DFT results

1. SiO$_2$(101) (α-cristobalite, 4.9 single silanols/nm²), band of the Si-O stretch of OH bonded to Si (mixed with the motion of the slab's own bonds; bend of OH bonded to Hf and Si; 6 modes per cell) at the reacting site after the step O-H* + Hf(OiPr)4 → O-Hf(OiPr)3* + iPrOH, cell area 1.6 nm²: PBEsol (remark: not checked against measurements; another conformer than in r2SCAN+rVV10; the product may have lower forms) I$_{IR}$ per cell (E ⊥ surface) 330 km/mol
2. β-Si$_3$N$_4$(0001) with 6.0 NH$_2$/nm² and 6.0 NH/nm², band of the rock of NH2 bonded to Hf and N (mixed with the twist of NH2 bonded to Hf and N; one mode per cell) at the reacting site after the step N-HfCl3* + N2H4 → N-HfCl2(NHNH2)* + HCl (earlier: HfCl4 binds at N-H and loses Cl as HCl), cell area 1.5 nm²: r2SCAN+rVV10 (remark: not checked against measurements; the product may have lower forms; less sure, as it couples to atoms that were held) I$_{IR}$ per cell (E ⊥ surface) 0.2 km/mol
3. bare Si(001)-2×1, band of the wag of GeH2 bonded to two Ge (one mode per cell) at the reacting site after the step Ge2H6(g) → Ge2H5* + H* (at the two atoms of one dimer (bare Ge and bare Ge)), cell area 2.4 nm²: PBEsol (remark: not checked against measurements; the product may have lower forms; rough, from few k-points) per-cell infrared absorption intensity summed over x and y in the surface plane 490 km/mol
4. bare ruthenium (0001) substrate, band of the antisymmetric stretch of H bonded to Ru and Si (mixed with the symmetric stretch of H bonded to Ru and Si; 2 modes per cell) at the reacting site after the step SiH3(NiPr2) → SiH3* + NiPr2*, cell area 1.0 nm²: r2SCAN+rVV10 (remark: not checked against measurements; the product may have lower forms) I$_{IR}$ per cell (E ⊥ surface) 3.1 km/mol
5. amorphous InGaZnO$_4$ with 6.9 OH/nm², band of the umbrella of CH3 bonded to Al (one mode per cell) at the reacting site before the step O-AlMe(OiPr)* + H2O → O-Al(OH)(OiPr)* + CH4 (earlier: AlMe2(OiPr) monomer binds at O-H and loses Me as CH4), cell area 1.2 nm²: rev-vdW-DF2 (remark: not checked against measurements; one small patch, and a learned potential made the glass) I$_{IR}$ per cell (E ⊥ surface) 12 km/mol
6. bare iridium (111) substrate, band of the symmetric C-H stretch of CH3 bonded to C (the lower in wavenumber of 2 such; one mode per cell) at the reacting site after the step ZnEt2 → ZnEt* + Et*, cell area 1.0 nm²: rev-vdW-DF2 (remark: not checked against measurements; the product may have lower forms) I$_{IR}$ per cell (E ⊥ surface) 0.3 km/mol
7. p(2×2) asymmetric-dimer phase of bare Ge(100), band of the antisymmetric N-C stretch of CH3 bonded to N (mixed with the rock of CH3 bonded to N; the lower in wavenumber of 2 such; one mode per cell) at the reacting site after the step Hf(NMe2)4 → Hf(NMe2)3* + NMe2*, cell area 1.3 nm²: PBEsol (remark: not checked against measurements; another conformer than in r2SCAN+rVV10; the product may have lower forms; rough, from few k-points) per-cell infrared absorption intensity summed over x and y in the surface plane 2.8 km/mol
8. bare aluminum (111) substrate, band of the antisymmetric Mo-Cl stretch of Cl bonded to Al and Mo (mixed with the antisymmetric Al-Mo stretch of Mo bonded to four Al and four Cl; Al-Cl stretch of Cl bonded to Al and Mo; one mode per cell) at the reacting site after the step MoCl5 → MoCl4* + Cl*, cell area 1.1 nm²: PBEsol (remark: not checked against measurements; the product may have lower forms) I$_{IR}$ per cell (E ⊥ surface) 0.0 km/mol
9. hydroxyl-covered (0001) face of alpha-Al$_2$O$_3$ with 15.3 bridged OH groups/nm², band of the skeletal bend at C bonded to O and Ru (mixed with the skeletal bend at Ru bonded to six C and O; the highest in wavenumber of 3 such; one mode per cell) at the reacting site after the step Ru(dmbd)(CO)3 → Ru(dmbd)(CO)2* + CO (dmbd = 2,3-dimethylbutadiene), cell area 1.4 nm²: r2SCAN+rVV10 (remark: not checked against measurements; the product may have lower forms) I$_{IR}$ per cell (E ⊥ surface) 5.9 km/mol
10. hydroxylated (001) face of monoclinic-phase HfO$_2$ with bridge-bonded OH at an areal density of 7.6 nm⁻², band of the Mo-Cl stretch of Cl bonded to Mo (one mode per cell) at the reacting site after the step O-H* + MoO2Cl2 → O-MoO2Cl* + HCl, cell area 1.1 nm²: r2SCAN+rVV10 (remark: not checked against measurements; the product may have lower forms; less sure, as it couples to atoms that were held) I$_{IR}$ per cell (E ⊥ surface) 7.3 km/mol
11. bare rhodium (111) substrate, band of the rock of CH3 bonded to two Rh (the lower in wavenumber of 2 such; one mode per cell) at the reacting site after the step AlMe3 → AlMe2* + Me*, cell area 1.0 nm²: PBEsol (remark: not checked against measurements; the product may have lower forms) I$_{IR}$ per cell (E ⊥ surface) 0.1 km/mol
12. bare molybdenum (110) substrate, band of the antisymmetric Mo-N stretch of NH2 bonded to two Mo (one mode per cell) at the reacting site before the step NH2* → NH* + H* (earlier: NH2 is adsorbed alone), cell area 1.1 nm²: PBEsol (remark: not checked against measurements) I$_{IR}$ per cell (E ⊥ surface) 0.0 km/mol